Computed values

tetragonal palladium monosulfide
functional: r2SCAN
remark: +0.53 eV and +1.00 eV on other faces
ΔE(H*) − ΔE(CO*) computed with r2SCAN: 1.02 eV

NiRh3Cd2 (No. 166)
functional: r2SCAN
ΔE(H*) − ΔE(CO*) computed with r2SCAN: 1.55 eV

Zr3Pt4 (No. 148)
functional: r2SCAN
remark: +1.19 eV and +1.13 eV on other faces
ΔE(H*) − ΔE(CO*) computed with r2SCAN: 1.60 eV

AcNiAl (No. 198)
functional: r2SCAN
remark: +1.16 eV on another face
ΔE(H*) − ΔE(CO*) computed with r2SCAN: 1.36 eV

SrPd4Si4 (No. 87)
functional: r2SCAN
ΔE(H*) − ΔE(CO*) computed with r2SCAN: 0.59 eV

Ni3Sn2Sb (Cmcm)
functional: r2SCAN
remark: +1.31 eV and +1.02 eV on other faces
ΔE(H*) − ΔE(CO*) computed with r2SCAN: 1.04 eV

TmPt2 (No. 227)
functional: r2SCAN
remark: +1.34 eV on another face
ΔE(H*) − ΔE(CO*) computed with r2SCAN: 1.64 eV

Zr6RuO (No. 2)
functional: r2SCAN
remark: +2.31 eV on another face
ΔE(H*) − ΔE(CO*) computed with r2SCAN: 2.70 eV

Tm5Pt3 (No. 193)
functional: r2SCAN
remark: +2.05 eV on another face
ΔE(H*) − ΔE(CO*) computed with r2SCAN: 1.51 eV